Computed values

[rVV10] C26H34N4 (space group P-1, #2): hole effective mass (harmonic mean over directions) = 1.787 m_e
[GLLB-SC] BaYSe2F (space group P4/mmm): hole effective mass (harmonic mean over directions) = 0.523 m_e
[PBEsol+D4] ordered Mg0.8Zn0.2Se0.2Te0.8 (space group Cm, #8), (001) in-plane biaxial strain of +0.75% (remark: doubtful): hole effective mass (harmonic mean over directions) = 0.402 m_e
[rVV10] C7H7NO2S4 (space group P2_1/c, #14) (remark: doubtful): hole effective mass (harmonic mean over directions) = 4.385 m_e
[PBEsol] NiPt2Ti3Si3 (space group P3m1, #156), under uniaxial strain of +2% in the [11-20] direction, other dimensions fixed (remark: doubtful): hole effective mass (harmonic mean over directions) = 1.648 m_e
[WC] Sn2CoLi4S7 (space group C2, #5) (remark: doubtful: the result may owe much to the strain of another method's geometry): hole effective mass (harmonic mean over directions) = 4.000 m_e
[PBEsol] Pb3Mg2S3Se2 (space group Imm2, #44), (001) in-plane biaxial strain of +2%: hole effective mass (harmonic mean over directions) = 0.273 m_e, strain energy per atom = 6.263 meV atom⁻¹, mean in-plane stress σ∥ (positive = tensile) = 2.101 GPa
[PBEsol] InB3N4 (space group Amm2): hole effective mass (harmonic mean over directions) = 0.553 m_e